Computed values

With r2SCAN, we obtain for the (001) surface of Er5Pd2Cu2 [I4/mmm] a work function Φ of 3.47 eV. With r2SCAN with the RPA's correction, we obtain for the V_Pd× defect in TaPd₂ [Immm] a Pd vacancy formation energy with RPA correction of 2.80 eV. With r2SCAN+rVV10, we obtain for Ta₄HgSe [Pmma] a theoretical density of 14.81 g/cm³, an energy above the lowest-energy combination of other phases of 113 meV per atom, an E_coh of 6.30 eV/atom and a N(EF) of 0.69 per eV per atom. With HSE06 with spin-orbit coupling, we obtain for Cu₂MgSiTe₄ [Pc] an Eg,dir − Eg (HSE06+SOC) of 0.20 eV and a decrease in the HSE06 bandgap on including SOC of 0.22 eV. With r2SCAN+rVV10, we obtain for a (112)-oriented BaBe₂As₂ surface [I4/mcm] a specific surface energy of 0.66 J m⁻². Calculations on Ac₃Pd₁₂ThS₁₆ [Fm3̄] with r2SCAN yield a theoretical density of 7.06 g/cm³, an energy above the lowest-energy combination of other phases of -7 meV per atom, an E_coh of 4.65 eV/atom and a N(EF) of 0.34 per eV per atom. With r2SCAN, we obtain for a (010)-oriented surface of copper silver selenide (AgCuSe) [Cmcm] an ionization potential (IP) of 4.59 eV. With r2SCAN, we obtain for LiSr₂SiB₃O₉ [P6₃/m] a modulus of rigidity of 102 GPa and an elastic modulus (E) of 253 GPa. Calculations on Ga₈B₇N₇Cl₂₄ [P1] with r2SCAN yield a magnetic moment of 0.00 μB per atom. Calculations on Ca₂ZrO₄ [Pbam] with DD-r2SCANH with spin-orbit coupling yield an excess of the smallest direct bandgap over the fundamental bandgap at the DD-r2SCANH level of 0.00 eV. Calculations on HfTi₂O₆ [I4₁/amd] with r2SCAN yield a formation energy of -3.45 eV/atom. With r2SCAN, we obtain for a (111̄)-oriented LiMgCuAl surface [Cm] a specific surface energy of 0.99 J m⁻². With r2SCAN, we obtain for a (331)-oriented Li₆MgO₄ surface [Fd3̄m] a specific surface energy of 1.01 J m⁻². With r2SCAN, we obtain for a (100)-oriented HfCoSn surface [F4̄3m] (remark: on (100), N next to Co and Hf, H to Co) a r2SCAN E_act for NH₃_ads dissociation of 0.83 eV and a transition-state (TS) energy for NH₃ splitting at the r2SCAN level of -0.21 eV. With r2SCAN, we obtain for Ce₄FeCo₃Si₄ [P4̄2m] a max. atomic moment of 1.13 μB, a magnetization of 0.14 T and an absolute value of the spin polarization at EF of 43 %. Calculations on K₂Cu₇ZnS₆ [Cmm2] with r2SCAN yield a theoretical density of 4.61 g/cm³, an energy above the lowest-energy combination of other phases of 46 meV per atom, an E_coh of 3.57 eV/atom and a N(EF) of 0.33 per eV per atom. Calculations on Mg2Ti3Pd17Au6 [P-1] with r2SCAN yield a volume per atom of 15.5 Å^3/atom. With HSE06, we obtain for Y₂HfO₅ [C2/c] a static dielectric constant of 17.2. With HSEsol, we obtain for Al₃₁Bi₂Sb₁₅As₁₆ [P1] a formation energy of -0.36 eV/atom. With r2SCAN+rVV10, we obtain for Nd2SeS2 [Pnma] (remark: 4f levels left out) a theoretical band gap of 0.74 eV. With r2SCAN, we obtain for Ce₃Pd₂O₈ [I4/mmm] a formation energy of -2.68 eV/atom. With r2SCAN+rVV10, we obtain for a (112̄0)-oriented La₂Th surface [P6/mmm] a work function Φ of 3.18 eV. With r2SCAN, we obtain for Cs3ErAs2 [Pccm] a theoretical density of 4.56 g/cm³ and an energy above the lowest-energy combination of other phases of -7 meV per atom. With r2SCAN, we obtain for La₄Mn₃O₁₂ [P2₁/c] a formation energy of -3.01 eV/atom. With HSE06 with spin-orbit coupling, we obtain for Bi₂Se₂S [R3̄m] a theoretical band gap of 0.38 eV. With r2SCAN, we obtain for Pt3Cu2 [P3m1] a volume per atom of 14.0 Å^3/atom. Calculations on pyrochlore gadolinium hafnate with r2SCAN yield a theoretical density of 8.90 g/cm³, an energy above the lowest-energy combination of other phases of -1 meV per atom and an E_coh of 7.49 eV/atom. With r2SCAN, we obtain for Hf₄MoGe₃ [I4/mcm] a theoretical band gap of 0.00 eV. With r2SCAN+rVV10, we obtain for Sr₃PbSe₄ [Cmcm] a theoretical density of 5.45 g/cm³, an energy above the lowest-energy combination of other phases of 34 meV per atom and an E_coh of 4.39 eV/atom. With r2SCAN+U, we obtain for Ni15VSi8O32 [Cm] a magnetic moment of 0.27 μB per atom. With PBEsol, we obtain for Ti₂IrSn [I4/mmm] a bulk modulus B0 of 140 GPa. With HSE06+D3, we obtain for arsenic selenide (As₂Se₃) [C2] a magnetic moment of 0.00 μB per atom.